DFT results

| crystal | symmetry | functional | formation energy relative to the convex hull [meV atom⁻¹] | cohesion energy [eV/atom] | density [g/cc] | observed |
|---|---|---|---|---|---|---|
| BaSi2O5 (barium disilicate) | No. 62 | r²SCAN | 0.0 | 6.37 | 3.76 | density = 3.7 g/cm³ (sanbornite (β, orthorhombic)) |